First-principles data

Cu2GaAlO4 [P2/m], on the lattice of Cu2InAlO4 | DFT-PBE (remark: doubtful) | static dielectric constant 12
CdZn3S3Se [R3m], (0001)-plane biaxial strain: +1% | DFT-PBEsol | static dielectric constant 10